Computed values

Q: What does PET-OMat-S (machine-learned potential) give for a (100) slab of AlPO4 (I-4) (7.6-Å-thick slab)?
A: The surface energy is 1.11 J/m2.

Task: estimate the r2SCAN result for Cu-site Zn in YCu2Er (Fm-3m) (1 of 16 replaced) (remark: doubtful: it includes the strain energy of another functional's geometry).
Answer: substitution energy -0.26 eV

Task: estimate the LDA result for Sc2Ge2Se3S2 (P-3m1).
Answer: electron effective mass 0.29 m_e

Q: What does PBE give for the (10-10) surface of Ge3Si (P63mc) (3.4 Å film, hydrogen-capped)?
A: The calculated band gap is 1.72 eV.

Task: estimate the PBE result for ordered Rb1.5K0.5SeBr6 (P-4m2).
Answer: formation energy -1.01 eV/atom

Q: What does HSE06@PBE give for PbGe3STe3 (Pm)?
A: The calculated band gap is 0.74 eV.

Q: What does PBEsol give for ordered SrHf0.5Zr0.5O3 (P4/mcc)?
A: The volume is 13.6 Å³/atom.

Q: What does PBEsol give for a neutral Zr-on-Ti antisite defect (5-fold site) in Pb3ZrTi2O9 (Cm) (relative to the pure elements, supercell of 30 atoms)?
A: The formation energy is -0.57 eV.

Task: estimate the PET-MAD-S 1.6 (machine-learned potential) result for Pd substituting for Au (next to 2 Ag and 10 Au) in AgAu7 (Fm-3m) (1 in 28).
Answer: substitution energy -0.32 eV

Task: estimate the PBE result for fergusonite YNbO4 (C2/c).
Answer: calculated smallest direct gap 3.685 eV
Experiment gives it an optical gap of 4.3 eV (luminescence excitation spectrum).

Task: estimate the PBE result for As-site Ge (site 5 of 5) in Ga2Al4PAs5 (P3m1) (1 of 15 replaced) (remark: doubtful: it includes the strain energy of another functional's geometry).
Answer: substitution energy 1.90 eV

Q: What does RPBE give for a (11-20) surface slab of CoAg (thickness of about 8 Å, with substitution of the outermost Ag by Al)?
A: The magnetic moment is 0.82 μB/atom.